Simulation summary

gas-phase dissociative ionization e⁻ + AlMeI → AlMe⁺ + I + 2 e⁻
functional: ωB97M-V//ωB97X-D3(BJ)
remark: not checked against measurements
thermochemical threshold Eth(0 K): 9.71 eV

electron-impact cracking of NbO(NH2) gas to Nb(NH2)⁺ + O + 2e⁻
functional: ωB97M-V//ωB97X-D3(BJ)
remark: not checked against measurements; unsure, as CCSD(T) disagrees
thermochemical threshold Eth(0 K): 13.65 eV

dissociative electron capture by gaseous AsOF3 to give AsOF2⁻ and atomic fluorine
functional: CCSD(T)//ωB97X-D3(BJ)
remark: not checked against measurements
thermochemical threshold Eth(0 K): 0.47 eV

the gas-phase dissociative ionization e⁻ + Rh(Me-amd)(CO)2 → Rh(Me-amd)(CO) + CO⁺ + 2 e⁻, Me-amd: N,N'-dimethylacetamidinato
functional: r²SCAN-D4//ωB97X-D3(BJ)
remark: not checked against measurements
thermochemical threshold Eth(0 K): 16.31 eV

gas-phase electron-impact dissociative ionization ScCl3(OH2) + e⁻ → H2O⁺ + ScCl3 + 2e⁻
functional: CCSD(T)//ωB97X-D3(BJ)
remark: not checked against measurements
thermochemical threshold Eth(0 K): 13.85 eV

gas-phase DEA reaction AlCl(NCO) + e⁻ → Al(NCO) + Cl⁻
functional: CCSD(T)//ωB97X-D3(BJ)
remark: not checked against measurements
thermochemical threshold Eth(0 K): -0.51 eV

gas-phase dissociative electron attachment e⁻ + ZrCl2(OMe) → ZrCl2 + OCH3⁻
functional: B2GP-PLYP-D3(BJ)//ωB97X-D3(BJ)
remark: not checked against measurements
thermochemical threshold Eth(0 K): 3.86 eV

gas-phase electron-impact dissociative ionization Ru(C2H4)(CO)3 + e⁻ → C2H4⁺ + Ru(CO)3 + 2e⁻
functional: r²SCAN-D4//ωB97X-D3(BJ)
remark: not checked against measurements
thermochemical threshold Eth(0 K): 11.77 eV

gas-phase dissociative electron attachment e⁻ + BCl(OiPr) → B(OiPr) + Cl⁻
functional: r²SCAN-D4//ωB97X-D3(BJ)
remark: not checked against measurements
thermochemical threshold Eth(0 K): -0.03 eV

gas-phase dissociative electron attachment e⁻ + AlMe2(SiCl3) → AlMe(SiCl3) + CH3⁻
functional: r²SCAN-D4//ωB97X-D3(BJ)
remark: not checked against measurements
thermochemical threshold Eth(0 K): 3.33 eV

gas-phase ion-pair formation e⁻ + InMe2(SiH3) → InMe2⁺ + SiH3⁻ + e⁻
functional: PBE0-D3(BJ)//ωB97X-D3(BJ)
remark: not checked against measurements
thermochemical threshold Eth(0 K): 7.09 eV

gas-phase ion-pair formation e⁻ + Zn(OH)(hfac) → Zn(hfac)⁺ + OH⁻ + e⁻, hfac: hexafluoroacetylacetonato
functional: r²SCAN-D4//ωB97X-D3(BJ)
remark: not checked against measurements
thermochemical threshold Eth(0 K): 10.35 eV

the gas-phase dissociative electron attachment e⁻ + WCp(CO)2(NO) → WCp(CO)2⁻ + NO
functional: B2GP-PLYP-D3(BJ)//ωB97X-D3(BJ)
remark: not checked against measurements; a ground state's spin is unsure
thermochemical threshold Eth(0 K): 2.91 eV

dissociative electron ionisation of an isolated AlCl molecule (products: Al, Cl⁺, 2 e⁻)
functional: r²SCAN-D4//ωB97X-D3(BJ)
remark: not checked against measurements
thermochemical threshold Eth(0 K): 18.17 eV

gas-phase dissociative electron attachment e⁻ + SiCl3(NMe2) → SiCl3 + NMe2⁻
functional: B2GP-PLYP-D3(BJ)//ωB97X-D3(BJ)
remark: not checked against measurements
thermochemical threshold Eth(0 K): 3.70 eV

gas-phase ion-pair formation e⁻ + SnH3Ph → SnH3⁻ + Ph⁺ + e⁻
functional: B2GP-PLYP-D3(BJ)//ωB97X-D3(BJ)
remark: not checked against measurements
thermochemical threshold Eth(0 K): 9.74 eV